Within PBEsol, a neutral Mg-on-Ga antisite (next to 4 Ga and 4 K) in rhombohedral K2Mg3Ga3 [R3m] (periodic cell with 32 atoms) is found to have an electronic DOS in a window of about ±0.4 eV centered on the Fermi energy of 0.305 states/eV per atom.

Ta2Nb2CN2 [F222] was studied in PBEsol, where its electronic DOS in a window of about ±0.4 eV centered on the Fermi energy equals 0.437 states/eV per atom.

Within LDA, Bi substituting for Sn in Ag3Sn [P-6m2] (25% Bi) is found to have an electronic DOS in a window of about ±0.4 eV centered on the Fermi energy of 0.307 states/eV per atom.

Within PBE, a neutral Hf-on-Nb antisite in trigonal HfNbAlC [P-3m1] (periodic cell with 32 atoms) is found to have an electronic DOS in a window of about ±0.4 eV centered on the Fermi energy of 0.340 states/eV per atom.

B substituting for N (next to 6 Ti) in TiZrCN [R3m] (25% B) was studied in r²SCAN, where its electronic DOS in a window of about ±0.4 eV centered on the Fermi energy equals 0.271 states/eV per atom.

orthorhombic TiNiSi2 [Pmmm] (subjected to +1.5% equibiaxial strain parallel to (010), a {110} plane of the underlying tetragonal lattice) was studied in AM05, where its electronic DOS in a window of about ±0.4 eV centered on the Fermi energy equals 0.520 states/eV per atom.

Within r²SCAN, B at the P position (site 1 of 2) in hexagonal Mn2P [P-62m] (x_B = 16.7%) is found to have an electronic DOS in a window of about ±0.4 eV centered on the Fermi energy of 0.512 states/eV per atom, a spin polarization around the Fermi energy of -55.60 %, a net μ_spin per cell of 33.11 μ_B and a largest local magnetic moment (spin contribution) of 3.156 μ_B.

Sb at the Ge position (site 1 of 5) in monoclinic SnGe [Cm] (1 of 15 replaced) was studied in r²SCAN, where its electronic DOS in a window of about ±0.4 eV centered on the Fermi energy equals 0.173 states/eV per atom.

A neutral missing Na atom (next to 4 Al, 1 Ge, 4 Na and 4 Si) in tetragonal Na2Al2SiGe [P4mm] (periodic cell with 24 atoms) was studied in LDA, where its electronic DOS in a window of about ±0.4 eV centered on the Fermi energy equals 0.183 states/eV per atom.

A neutral Ni vacancy (11-fold site) in Ni2P [P31m] (27-atom cell) was studied in LDA, where its electronic DOS in a window of about ±0.4 eV centered on the Fermi energy equals 0.551 states/eV per atom.

hexagonal SnReS4 [P-6m2] was studied in optB88-vdW (remark: doubtful: the average over energy may be far from the value at the Fermi level itself, and can even change the other way), where its electronic DOS in a window of about ±0.4 eV centered on the Fermi energy equals 0.355 states/eV per atom.

Within LDA, a neutral O interstitial in trigonal TaWSSe3 [P3m1] (periodic cell with 24 atoms) (remark: doubtful: the average over energy may be far from the value at the Fermi level itself, and can even change the other way) is found to have an electronic DOS in a window of about ±0.4 eV centered on the Fermi energy of 0.247 states/eV per atom.